When TiZrO4 in P2_1/c is calculated with LDA, the hole mass (harmonic mean over directions) is 2.598 m_e.
When a neutral chromium-on-iron antisite in CrFeB4 in P-6m2 (24-atom cell) is calculated with LDA (remark: doubtful: the k-mesh, or the interpolation on it, may be too coarse), the spin polarisation near the Fermi level is 0.98 %, the net spin moment of the cell is 0.511 μB and the largest spin moment on one atom is 0.136 μB.
We ran r2SCAN+D3(BJ) on ZnTiO3 (zinc metatitanate) in Pna2_1 and found that its calculated widest gap near the Fermi level is 3.198 eV and its calculated gap between filled and empty levels is 3.198 eV. Experiment gives ZnTiO3 (R-3) a band gap of 3.1 eV.
When LaLiOS in P4/nmm is calculated with HSE06@PBE, the calculated widest gap near the Fermi level is 4.341 eV and the calculated gap between filled and empty levels is 4.341 eV.